Sn6Mn6Y [P6/mmm]
functional: r2SCAN
DOS(E_F) (with SOC): 0.63 per eV per atom

CrW3B4 [Imm2]
functional: r2SCAN
DOS(E_F) (with SOC): 0.27 per eV per atom
E_coh (SOC): 6.76 eV per atom